DFT results

| Formula | Symmetry | Case | Method | Remark | Result |
|---|---|---|---|---|---|
| monoclinic HfO2 | #14 | point defect Y_{Hf}, charge -1, defect conc. 1E20 cm-3, w/o free-carrier scattering | PBEsol (partly with r2SCAN force constants) + T-matrix and Boltzmann transport | the same calculation in r2SCAN missed its lab check on dopants that give free carriers; the defect's scattering is probably a little low; the host's anharmonic force constants fit less well than usual | avg. phonon-defect scattering rate (ΔIFC only, f = 1.5 THz) 0.69 ns⁻¹; avg. phonon-defect scattering rate (ΔIFC only, f = 2 THz) 2.2 ns⁻¹; avg. phonon-defect scattering rate (ΔIFC only, f = 3 THz) 9.0 ns⁻¹; avg. phonon-defect scattering rate (ΔIFC only, f = 4 THz) 19 ns⁻¹; avg. phonon-defect scattering rate (ΔIFC only, f = 6 THz) 29 ns⁻¹; avg. phonon-defect scattering rate (ΔIFC only, f = 8 THz) 46 ns⁻¹ |
| the gas-phase dissociation InCl2(SMe) → InCl(SMe) + Cl | - | - | ωB97M-V//ωB97X-D3(BJ) | not checked against measurements | bond cleavage energy at 0 K 3.81 eV |
| nitrogen vacancy located in the (10-10) 180° domain wall of wurtzite-structure AlN | - | zigzag inversion domain boundary (IDB*), charge state q = +3, one defect per 93 Å² of wall, planar wall motion | HSE06 on r2SCAN+rVV10 geometries | not checked against measurements; uncorrected for its images' field, which can attract the wall | barrier to the wall stepping through the defect in the more favourable direction 2.114 eV; energy barrier for the domain wall to step through the defect in the harder direction 3.188 eV; overall DW propagation barrier across the defect site (easier direction) 3.606 eV; largest overall uphill energy for the domain wall to get past the defect, harder of the two directions 3.809 eV |
| (0001) face of beta-Si3N4 carrying 6.0 NH2 sites and 6.0 NH sites per nm² | - | band of the antisymmetric N-C stretch of CH3 bonded to N (mixed with the skeletal bend at Hf bonded to five N; rock of CH3 bonded to N; 2 modes per cell) at the reacting site after the step N-H* + Hf(NMe2)4 → N-Hf(NMe2)3* + HNMe2, simulation cell of 1.5 nm² | PBEsol | the product may have lower forms | mean bond length ⟨r⟩ of the stretching bonds 1.443 Å |
| Mg and Ti co-doped wurtzite AlN (8.33% and 8.33% of cation sites, respectively) | - | single-domain (0001) epitaxial film, +3% biaxial strain, alloy modeled by one Al40Mg4Ti4N48 SQS | LDA | the same calculation in r2SCAN+rVV10 missed its lab check | piezoelectric strain coefficient d33,f of a clamped thin film, normal to the film plane 15.37 pm/V |
| 4-monolayer-thick WSe2 film with AbA BcB CaC BcB stacking order | - | site order: bottom to top, uppercase = anion | HSE06 on r2SCAN+rVV10 geometries | not checked against measurements | calculated VBM–CBM gap 1.69 eV |
| SiBr4 on the hydroxylated (0001) face of alpha-phase Al2O3 bearing 15.3 bridging OH nm⁻² | - | adsorbed without dissociation, 0.73/nm² | r2SCAN+rVV10 | not checked against measurements | E_slab+ads − E_slab − E_ads,free -0.51 eV |
| (100) crystal plane of beta-phase ZrF4, as a surface | - | reaction Zr* + 4 F* + SiH4(g) → Zr vacancy + ZrHF3(g) + SiH3F(g) at a top Zr atom (originally bonded to 6 F), cell area 1.54 nm² | ωB97M-V//r2SCAN+rVV10 | r2SCAN+rVV10 missed its lab check on which materials etch | overall reaction energy per atom removed 4.50 eV |
| Al2La | Fd-3m | La on Al's site | PBEsol + dilute-defect thermodynamics with r2SCAN vibrations | not checked against measurements | log10 ceq (per lattice site) at 400 °C, stoichiometric composition -12.9; log₁₀ of the thermal-equilibrium defect concentration per lattice site at 400 °C for an 0.2 at.% Al excess -21.4; log₁₀ of the thermal-equilibrium defect concentration per lattice site at 400 °C for an 0.2 at.% La excess -2.7 |
| magnesium–rubidium neutral-atom pair in isolation | - | lowest state identified, spin-unrestricted SCF | scalar-relativistic MP2 | unlike r2SCAN's | net unpaired electron count at an internuclear distance of 0.7 Å 1 |
| Si(100)-(2×1) passivated with one Cl per dimer atom (two per dimer) | - | etch step Cl2(g) → Cl (held as an anion, near the surface but with no covalent bond to it) + Cl (on a further Si and a further Si), with the surface's Si-Si parted (the first reaction of Cl2 near the Si-Si back bond of (*Si)SiCl3; once the site has reacted with 2 Cl2; Ge in place of one of the site's Si neighbours), cell area 1.18 nm² | r2SCAN+rVV10 | includes the strain of a crowded layer | Cl-Cl interatomic distance at the saddle point, a bond the reaction breaks 2.16 Å; lower bound on the imaginary frequency of the first-order saddle point 126 cm-1 |
| N(CH3)2 transfer from adsorbed Si(CH3)3(N(CH3)2) to the Mo(110) surface (leaving adsorbed Si(CH3)3) | - | - | rev-vdW-DF2 | not checked against measurements | ΔE_rxn (species adsorbed separately) -1.07 eV |
| ordered Hf0.5Zr0.5O2 | #7 | F_{O}-V_{O} complex, polar orthorhombic phase, Hf and Zr in alternate (001) planes, charge 0, spin 1/2, on the O site with 2 Hf and 1 Zr at a mean 2.11 Å and the O site with 2 Hf and 2 Zr at a mean 2.19 Å, about C1 symmetry, nucleus: Zr with 6 O at 2.07 to 2.25 Å, with the most spin | r2SCAN on HSE06 geometries | not checked against measurements | CQ(⁹¹Zr) -26.1 MHz |
| antipolar orthorhombic (Pbca) ZrO2 with La on 6.25% of the cation sites and compensating vacancies on 1.56% of the O sites, with the dopants filling adjacent cation planes in turn, normal to the polar phase's b axis | - | supercell of Zr30La2O63, σij = 0 for all components | HSE06 on r2SCAN+rVV10 geometries | not checked against measurements | relative energy (polar Pca2_1 phase = 0) -5.5 meV per formula unit |
| gaseous WCl6 | - | name: tungsten hexachloride | ωB97M-V//ωB97X-D3(BJ) | - | contribution of tungsten 5d atomic orbitals to the molecular orbital holding the excess electron in the relaxed anion 62 %; contribution of chlorine 3p atomic orbitals to the molecular orbital holding the excess electron in the relaxed anion 35 %; rms radius of the anion orbital holding the extra electron after geometry relaxation 1.8 Å |
| bare Ru(0001) | - | As atom (bonded to 3 H, and to Ru of the surface) of intact adsorbed AsH3, coverage 0.99 per nm² | r2SCAN ΔSCF on r2SCAN+rVV10 geometries | its lab check passed, but had no case like this; its calibration, in a metal, may not carry over; at best metastable, as a reacted form is lower | BE(As 3d5/2) relative to the Fermi edge with single-line experimental calibration 42.47 eV |